First-principles data

Within spin-polarised G₀W₀@HSE06 (with r2SCAN+U's spin-orbit coupling added), spinel MnFe2O4 in Fd-3m (start: HSE06) is found to have a HSE06+G0W0 band gap with spin-orbit coupling of 2.37 eV, a conduction-band-edge exchange splitting ΔEex (G₀W₀/HSE06 + SOC) of 2.06 eV and a separation between the CBM and the lowest empty d state in spin-orbit-corrected one-shot GW starting from HSE06 of 0.00 eV.